Relaxed structures from a DFT study of the N vacancy at the perfect screw dislocation in BN (F-43m)

They can include metastable forms and reference structures, such as a clean host or a free molecule. Learned potentials proposed many of the starting structures, and made any amorphous part.

The defect in the perfect supercell (B288N287, net moment 1 μB), relaxed in r2SCAN:
575
Lattice="13.2641 -12.5055 0 13.2641 12.5055 0 0 0 10.2107" pbc="T T T"
N 13.266 -10.94 0.004
B 14.739 -10.42 0.002
N 10.318 -8.854 0.004
N 14.739 -8.857 0
B 11.791 -8.334 0.002
N 7.369 -6.774 0.002
N 11.791 -6.772 0.001
B 8.843 -6.252 0.002
B 13.265 -6.251 -0.001
N 8.843 -4.689 0.001
B 5.894 -4.169 0.001
B 10.317 -4.168 -0.001
N 5.894 -2.606 0.001
N 23.586 -2.593 0.025
B 2.946 -2.084 0.002
B 7.369 -2.084 0
B 20.715 -2.032 0.034
N 2.947 -0.521 0.002
N 7.369 -0.521 -0.001
N 20.649 -0.504 0.013
N 25.058 -0.516 0.009
B 0.002 0.003 0.006
B 4.421 0 0.001
B 22.114 0.02 0.015
N 4.421 1.563 -0.001
N 17.689 1.561 0
N 22.111 1.574 0.011
B 19.163 2.081 0.002
B 23.584 2.091 0.007
N 14.738 3.648 -0.001
N 19.161 3.645 0.002
B 16.212 4.168 0.001
B 20.634 4.169 0.003
N 16.211 5.731 0.001
B 13.261 6.255 0
B 17.685 6.252 0.002
N 13.26 7.818 0.001
N 17.684 7.815 0.002
B 14.735 8.338 0.002
N 14.736 9.901 0.004
B 11.796 10.427 0.013
B 12.529 -10.418 1.281
N 12.528 -8.855 1.278
N 16.949 -8.857 1.274
B 9.581 -8.334 1.28
B 14.002 -8.335 1.276
N 9.58 -6.772 1.278
N 14.002 -6.772 1.275
N 18.423 -6.772 1.27
B 6.632 -6.253 1.278
B 11.054 -6.251 1.277
B 15.476 -6.251 1.273
B 19.897 -6.248 1.267
N 6.631 -4.69 1.278
N 11.054 -4.688 1.276
N 15.479 -4.688 1.271
N 19.9 -4.684 1.264
B 8.106 -4.168 1.277
B 12.528 -4.167 1.274
B 16.956 -4.167 1.268
B 21.37 -4.155 1.257
N 3.683 -2.606 1.279
N 8.106 -2.605 1.276
N 12.529 -2.604 1.274
N 16.964 -2.605 1.265
N 21.387 -2.594 1.288
B 5.157 -2.085 1.277
B 9.58 -2.084 1.275
B 14.005 -2.084 1.272
B 18.447 -2.082 1.264
B 22.855 -2.077 1.298
N 0.738 -0.519 1.282
N 5.158 -0.521 1.277
N 9.58 -0.52 1.274
N 14.004 -0.52 1.273
N 18.431 -0.521 1.274
N 22.85 -0.512 1.29
B 2.211 0.001 1.279
B 6.632 0 1.275
B 11.054 0.001 1.274
B 15.478 0 1.273
B 19.901 0.008 1.286
B 24.321 0.006 1.287
N 2.211 1.564 1.278
N 6.632 1.563 1.274
N 11.053 1.565 1.273
N 15.477 1.563 1.275
N 19.899 1.568 1.283
N 24.32 1.568 1.283
B 3.685 2.085 1.276
B 8.106 2.085 1.272
B 12.527 2.086 1.274
B 16.951 2.083 1.276
B 21.372 2.091 1.284
N 8.105 3.65 1.27
N 12.526 3.649 1.274
N 16.949 3.646 1.277
N 21.371 3.651 1.282
B 5.159 4.17 1.272
B 9.577 4.175 1.268
B 14 4.169 1.275
B 18.423 4.167 1.278
N 9.574 5.744 1.263
N 13.999 5.733 1.276
N 18.422 5.731 1.278
B 11.049 6.259 1.271
B 15.473 6.253 1.277
N 11.046 7.822 1.272
N 15.473 7.816 1.278
B 12.523 8.34 1.277
B 16.947 8.336 1.278
N 12.53 9.903 1.285
B 14.002 10.422 1.282
N 16.212 -6.773 2.549
B 17.686 -6.252 2.546
N 13.265 -4.688 2.55
N 17.688 -4.689 2.545
B 14.741 -4.168 2.548
B 19.162 -4.168 2.542
N 14.743 -2.605 2.547
N 19.167 -2.604 2.545
B 16.219 -2.084 2.545
N 11.791 -0.52 2.55
N 16.216 -0.522 2.549
B 13.266 0.001 2.55
N 8.843 1.564 2.549
B 10.316 2.086 2.548
N 5.895 3.648 2.548
N 10.315 3.651 2.546
B 7.368 4.17 2.546
B 11.789 4.171 2.549
N 7.368 5.733 2.544
N 11.787 5.735 2.549
B 8.841 6.258 2.542
N 8.842 7.82 2.538
N 13.265 -10.941 2.556
B 14.738 -10.42 2.554
N 10.317 -8.856 2.556
N 14.738 -8.857 2.553
B 11.791 -8.335 2.555
B 16.212 -8.336 2.55
N 7.369 -6.773 2.556
N 11.791 -6.772 2.553
B 8.843 -6.252 2.555
B 13.265 -6.252 2.551
N 8.843 -4.689 2.553
B 5.894 -4.169 2.554
B 10.317 -4.168 2.552
N 5.894 -2.606 2.554
N 10.317 -2.605 2.551
N 23.586 -2.602 2.567
B 2.947 -2.085 2.556
B 7.369 -2.084 2.553
B 11.792 -2.083 2.55
B 20.638 -2.08 2.558
N 2.948 -0.521 2.555
N 7.369 -0.521 2.552
N 20.637 -0.518 2.56
N 25.057 -0.518 2.561
B 0.001 0.002 2.558
B 4.421 0 2.553
B 8.843 0 2.55
B 17.689 -0.001 2.551
B 22.111 0.004 2.563
N 4.421 1.563 2.552
N 13.265 1.564 2.55
N 17.688 1.562 2.553
N 22.109 1.567 2.561
B 5.895 2.084 2.55
B 14.739 2.084 2.551
B 19.161 2.086 2.557
B 23.582 2.087 2.559
N 14.738 3.648 2.552
N 19.16 3.648 2.557
B 16.212 4.168 2.554
B 20.633 4.17 2.557
N 16.211 5.731 2.554
B 13.261 6.254 2.552
B 17.685 6.252 2.555
N 13.261 7.817 2.554
N 17.684 7.815 2.555
B 10.315 8.34 2.552
B 14.736 8.337 2.555
N 14.738 9.901 2.558
B 11.793 10.424 2.563
B 12.527 -10.42 3.833
N 12.527 -8.857 3.831
N 16.948 -8.859 3.827
B 9.58 -8.336 3.833
B 14.001 -8.337 3.829
N 9.58 -6.773 3.831
N 14.001 -6.773 3.827
N 18.422 -6.775 3.823
B 6.632 -6.253 3.832
B 11.053 -6.252 3.829
B 15.475 -6.253 3.825
N 6.631 -4.69 3.831
N 11.054 -4.689 3.828
N 15.475 -4.69 3.824
N 19.896 -4.691 3.818
B 8.106 -4.168 3.83
B 12.528 -4.168 3.826
B 16.949 -4.17 3.821
B 21.369 -4.17 3.817
N 3.683 -2.606 3.832
N 8.106 -2.605 3.829
N 12.529 -2.605 3.826
N 16.951 -2.606 3.822
N 21.371 -2.606 3.829
B 5.157 -2.085 3.831
B 9.58 -2.084 3.828
B 14.003 -2.084 3.825
B 18.424 -2.086 3.822
B 22.845 -2.083 3.841
N 0.736 -0.521 3.834
N 5.158 -0.522 3.829
N 9.58 -0.521 3.827
N 14.003 -0.521 3.826
N 18.425 -0.523 3.829
N 22.845 -0.52 3.839
B 2.21 0 3.832
B 6.632 0 3.828
B 11.054 0.001 3.826
B 15.477 0 3.827
B 19.898 0 3.835
B 24.318 0.001 3.837
N 2.21 1.563 3.83
N 6.632 1.563 3.826
N 11.053 1.564 3.825
N 15.476 1.563 3.828
N 19.898 1.562 3.835
N 24.318 1.564 3.835
B 3.684 2.084 3.828
B 8.106 2.084 3.825
B 12.527 2.086 3.826
B 16.95 2.083 3.83
B 21.371 2.084 3.836
N 8.105 3.647 3.823
N 12.526 3.649 3.826
N 16.949 3.646 3.831
N 21.37 3.647 3.834
B 5.158 4.168 3.825
B 9.579 4.169 3.822
B 14 4.169 3.828
B 18.423 4.167 3.833
N 9.578 5.732 3.82
N 13.999 5.733 3.829
N 18.422 5.73 3.832
B 6.631 6.252 3.82
B 11.051 6.254 3.826
B 15.473 6.253 3.831
N 11.051 7.817 3.829
N 15.472 7.816 3.832
B 12.524 8.338 3.832
B 16.947 8.336 3.832
N 12.526 9.901 3.838
B 13.999 10.421 3.836
N 13.263 -10.943 5.109
B 14.737 -10.422 5.107
N 10.316 -8.858 5.109
N 14.737 -8.859 5.105
B 11.79 -8.337 5.107
B 16.21 -8.338 5.103
N 7.369 -6.775 5.108
N 11.79 -6.774 5.106
N 16.21 -6.775 5.101
B 8.842 -6.253 5.107
B 13.263 -6.253 5.104
B 17.683 -6.255 5.099
N 8.843 -4.69 5.106
N 13.264 -4.689 5.103
N 17.683 -4.692 5.097
B 5.894 -4.169 5.107
B 10.317 -4.168 5.105
B 14.737 -4.169 5.101
B 19.156 -4.174 5.095
N 5.894 -2.606 5.106
N 10.317 -2.605 5.104
N 14.738 -2.606 5.101
N 19.157 -2.61 5.097
N 23.576 -2.606 5.119
B 2.945 -2.085 5.109
B 7.369 -2.085 5.105
B 11.792 -2.084 5.103
B 16.211 -2.086 5.1
B 20.631 -2.09 5.099
N 2.946 -0.522 5.108
N 7.369 -0.522 5.104
N 11.791 -0.52 5.103
N 16.214 -0.523 5.103
N 20.634 -0.528 5.112
N 25.052 -0.521 5.114
B -0.002 0 5.111
B 4.42 -0.001 5.106
B 8.843 0 5.103
B 13.265 0 5.103
B 17.688 -0.003 5.106
B 22.107 -0.003 5.115
N 4.421 1.562 5.104
N 8.843 1.563 5.102
N 13.265 1.564 5.103
N 17.688 1.56 5.108
N 22.107 1.561 5.113
B 5.894 2.083 5.103
B 10.316 2.084 5.101
B 14.739 2.084 5.104
B 19.162 2.077 5.112
B 23.58 2.083 5.111
N 5.894 3.645 5.101
N 10.316 3.647 5.1
N 14.737 3.647 5.105
N 19.161 3.643 5.111
B 7.368 4.166 5.099
B 11.789 4.17 5.103
B 16.212 4.168 5.107
B 20.633 4.166 5.11
N 7.367 5.728 5.096
N 11.788 5.734 5.104
N 16.21 5.731 5.107
B 8.841 6.249 5.094
B 13.261 6.254 5.106
B 17.685 6.252 5.108
N 8.841 7.809 5.09
N 13.26 7.817 5.109
N 17.684 7.815 5.108
B 10.313 8.337 5.106
B 14.734 8.337 5.109
N 14.733 9.9 5.112
B 11.785 10.421 5.116
B 12.526 -10.422 6.385
N 12.526 -8.859 6.384
N 16.947 -8.86 6.379
B 9.579 -8.338 6.385
B 14 -8.338 6.382
N 9.579 -6.774 6.383
N 13.999 -6.775 6.38
N 18.419 -6.778 6.375
B 6.632 -6.254 6.384
B 11.053 -6.253 6.382
B 15.472 -6.255 6.378
N 6.631 -4.69 6.383
N 11.053 -4.689 6.381
N 15.472 -4.691 6.376
N 19.89 -4.698 6.367
B 8.106 -4.169 6.382
B 12.527 -4.168 6.38
B 16.944 -4.173 6.373
B 21.367 -4.182 6.36
N 3.683 -2.606 6.384
N 8.106 -2.606 6.381
N 12.528 -2.605 6.38
N 16.945 -2.609 6.374
N 21.365 -2.625 6.37
B 5.157 -2.085 6.383
B 9.58 -2.084 6.38
B 14.003 -2.084 6.379
B 18.416 -2.091 6.372
B 22.831 -2.089 6.401
N 0.734 -0.522 6.387
N 5.157 -0.522 6.382
N 9.58 -0.521 6.38
N 14.003 -0.521 6.379
N 18.426 -0.529 6.383
N 22.84 -0.526 6.394
B 2.209 -0.001 6.385
B 6.632 -0.001 6.381
B 11.054 0.001 6.379
B 15.477 -0.001 6.38
B 19.902 -0.024 6.393
B 24.313 -0.002 6.39
N 19.901 1.549 6.392
N 2.209 1.562 6.383
N 6.631 1.562 6.379
N 11.053 1.564 6.379
N 15.476 1.562 6.381
N 24.316 1.562 6.388
B 3.683 2.083 6.381
B 8.105 2.083 6.378
B 12.527 2.085 6.38
B 16.95 2.082 6.383
B 21.371 2.078 6.39
N 8.105 3.645 6.376
N 12.526 3.649 6.38
N 16.949 3.645 6.383
N 21.37 3.644 6.386
B 5.156 4.165 6.377
B 9.579 4.167 6.375
B 14 4.169 6.381
B 18.423 4.165 6.385
N 9.578 5.728 6.372
N 13.999 5.732 6.382
N 18.422 5.73 6.384
B 6.628 6.247 6.371
B 11.049 6.255 6.381
B 15.473 6.252 6.383
N 11.045 7.821 6.386
N 15.472 7.816 6.385
B 12.519 8.339 6.387
B 16.947 8.336 6.384
N 12.513 9.901 6.395
B 13.994 10.421 6.39
N 17.676 -4.697 7.647
B 19.143 -4.182 7.642
N 19.149 -2.626 7.644
B 20.61 -2.178 7.622
N 7.365 5.726 7.648
B 8.839 6.245 7.645
N 8.832 7.806 7.633
N 13.263 -10.943 7.662
B 14.737 -10.422 7.659
N 10.315 -8.859 7.662
N 14.736 -8.859 7.658
B 11.79 -8.337 7.66
B 16.209 -8.339 7.656
N 7.369 -6.775 7.66
N 11.79 -6.774 7.658
N 16.208 -6.777 7.654
B 8.842 -6.253 7.66
B 13.264 -6.253 7.657
B 17.68 -6.258 7.651
N 8.843 -4.69 7.659
N 13.264 -4.689 7.656
B 5.894 -4.169 7.659
B 10.317 -4.168 7.658
B 14.738 -4.169 7.655
N 5.894 -2.606 7.659
N 10.317 -2.605 7.657
N 14.741 -2.606 7.655
N 23.53 -2.6 7.697
B 2.945 -2.085 7.661
B 7.369 -2.085 7.658
B 11.791 -2.084 7.656
B 16.216 -2.086 7.655
N 20.648 -0.576 7.686
N 2.946 -0.522 7.66
N 7.369 -0.521 7.657
N 11.791 -0.52 7.656
N 16.215 -0.523 7.657
N 25.048 -0.52 7.668
B 4.42 -0.001 7.659
B 8.843 0 7.656
B 13.265 0 7.656
B 17.69 -0.005 7.659
B 22.105 -0.016 7.673
N 4.42 1.562 7.657
N 8.842 1.563 7.655
N 13.265 1.564 7.656
N 17.688 1.559 7.66
N 22.105 1.555 7.666
B 5.894 2.083 7.655
B 10.316 2.085 7.655
B 14.739 2.084 7.657
B 19.163 2.077 7.663
B 23.58 2.082 7.664
N 5.893 3.644 7.654
N 10.315 3.649 7.654
N 14.738 3.647 7.658
N 19.161 3.643 7.661
B 7.367 4.165 7.651
B 11.789 4.17 7.656
B 16.212 4.167 7.659
B 20.633 4.167 7.662
N 11.787 5.734 7.657
N 16.211 5.731 7.66
B 13.261 6.254 7.659
B 17.685 6.252 7.66
N 13.259 7.817 7.661
N 17.684 7.815 7.66
B 10.298 8.344 7.666
B 14.734 8.337 7.661
N 14.734 9.9 7.663
B 11.77 10.425 7.678
B 13.262 12.505 7.664
B 21.316 -4.182 8.842
B 12.529 -10.418 8.938
N 12.528 -8.856 8.936
N 16.947 -8.86 8.932
B 9.58 -8.336 8.937
B 14.001 -8.336 8.934
N 9.58 -6.773 8.936
N 14.001 -6.773 8.933
N 18.418 -6.779 8.927
B 6.632 -6.253 8.936
B 11.054 -6.252 8.935
B 15.475 -6.253 8.931
N 6.632 -4.69 8.936
N 11.054 -4.689 8.934
N 15.476 -4.69 8.93
N 19.88 -4.7 8.911
B 8.106 -4.168 8.935
B 12.528 -4.168 8.933
B 16.951 -4.169 8.928
N 3.683 -2.606 8.936
N 8.106 -2.605 8.934
N 12.529 -2.605 8.932
N 16.959 -2.607 8.931
B 5.157 -2.085 8.935
B 9.58 -2.084 8.933
B 14.004 -2.084 8.932
B 18.442 -2.089 8.928
N 0.736 -0.521 8.939
N 5.158 -0.522 8.935
N 9.58 -0.521 8.932
N 14.003 -0.521 8.932
N 18.431 -0.527 8.934
B 2.21 0 8.937
B 6.632 0 8.933
B 11.054 0.001 8.932
B 15.478 -0.001 8.933
B 19.907 -0.016 8.94
B 24.323 0.01 8.945
N 2.21 1.563 8.935
N 6.632 1.563 8.932
N 11.053 1.564 8.931
N 15.476 1.562 8.934
N 19.902 1.555 8.937
N 24.321 1.569 8.941
B 3.683 2.083 8.934
B 8.105 2.084 8.931
B 12.527 2.085 8.932
B 16.951 2.082 8.935
B 21.372 2.083 8.94
N 8.104 3.648 8.929
N 12.526 3.649 8.932
N 16.949 3.646 8.935
N 21.37 3.647 8.938
B 5.155 4.165 8.93
B 9.577 4.171 8.929
B 14 4.169 8.934
B 18.423 4.166 8.936
N 9.575 5.737 8.926
N 13.999 5.732 8.935
N 18.422 5.73 8.936
B 6.625 6.244 8.923
B 11.049 6.258 8.932
B 15.473 6.253 8.936
N 11.044 7.822 8.934
N 15.473 7.816 8.937
B 12.52 8.339 8.937
B 16.947 8.336 8.936
N 12.52 9.902 8.943
B 13.998 10.422 8.939
B 22.838 -2.029 9.027
N 22.848 -0.503 8.957
B 16.212 -8.336 10.209
N 16.213 -6.772 10.207
B 17.688 -6.251 10.204
N 13.266 -4.688 10.209
N 17.693 -4.685 10.202
B 14.74 -4.168 10.207
B 19.174 -4.162 10.195
N 10.317 -2.605 10.209
N 14.743 -2.605 10.207
N 19.216 -2.601 10.182
B 11.792 -2.083 10.209
B 16.22 -2.085 10.205
N 11.791 -0.52 10.208
N 16.217 -0.522 10.208
B 8.843 0 10.209
B 13.266 0.001 10.208
B 17.692 -0.003 10.208
N 8.843 1.564 10.207
N 13.265 1.564 10.208
B 5.895 2.084 10.208
B 10.316 2.086 10.207
B 14.739 2.084 10.209
N 5.895 3.648 10.206
N 10.315 3.651 10.206
B 7.368 4.17 10.204
B 11.789 4.171 10.208
N 7.366 5.736 10.2
N 11.787 5.735 10.208
B 8.833 6.27 10.19
N 8.821 7.862 10.171
B 10.303 8.352 10.203
